First-principles data

| formula | system | method | remark | result |
|---|---|---|---|---|
| reaction Ir(acac)3* → Ir(CH3C(O)CC(CH3)O)(acac)2* + H* on Ir(111) precovered with 1.9 acac per nm² | 1.61 nm² cell, acac: acetylacetonate | harmonic transition-state theory on RPBE//rev-vdW-DF2 | the barrier may be too high, as the path starts above the reactants' lowest state; may be too fast, as any rise to the separated fragments isn't counted; the reactant is unbound in this method, so this means little | log10 of the forward rate coefficient in s⁻¹ at 200 °C -31.9; log10 of the forward rate coefficient in s⁻¹ at 300 °C -24.7; log10 of the forward rate coefficient in s⁻¹ at 400 °C -19.5 |
| In-Ga-O in the amorphous phase (In:Ga at. ratio 1:1) | Ga atom (bonded to 4 O; 3.28 Å from the defect) at interstitial H (charge -1; as H on metal; nearest metals Ga at 1.6 Å, In at 1.8 Å, Ga at 3.3 Å, In at 3.3 Å and In at 3.5 Å) | r2SCAN meta-GGA | not checked against measurements; a learned potential made the glass; usually not the lowest form at this charge; includes a lasting rearrangement of the glass; without the cell's charged background, about 0.2 eV higher per unit of positive charge; with the core hole its sign may differ | initial-state Ga 1s core-level shift (CLS) from the mean Ga binding energy in the defect-free film 0.07 eV; Ga 1s binding energy shift in the initial-state approximation, relative to the same atom without the defect -0.14 eV |
| gaseous Rh(EtCp)(CO) | name: carbonyl(ethylcyclopentadienyl)rhodium | ωB97M-V//ωB97X-D3(BJ) | not checked against measurements; a ground state's spin is unsure | VIE 6.78 eV; adiabatic ionization energy 6.54 eV; vertical electron affinity (VEA) 1.01 eV; EA_adiab 1.39 eV |
| gaseous AsO(OH)⁻ | doublet, anion of: hydroxooxoarsenic | ωB97X-D3(BJ) | - | net Hirshfeld charge on the As atom -0.12 e; Hirshfeld partial charge on the terminal oxygen bound to the central arsenic -0.57 e; q_Hirshfeld(OH) -0.30 e; Hirshfeld spin density on As 0.71; Hirshfeld Nα − Nβ for the terminal O on the central As 0.22; integrated spin density on the OH ligand (Hirshfeld partitioning) 0.07 |